DFT results

SevenNet-l3i5+D3(BJ) (machine-learned potential) predicts that B3 ZnO has a ΔH_f of -1.44 eV/atom. In experiments on ZnO (wurtzite, P63mc), the formation enthalpy is -350.5 kJ/mol (298.15 K).
LAK predicts that Al2YLuO6 (space group R32) has a ΔH_f of -3.61 eV/atom.